First-principles data

Task: estimate the HSE06 result for tetragonal CaCrO4 (I41/amd, No. 141) (remark: without LO-TO splitting).
Answer: ω_max(Γ) 970 1/cm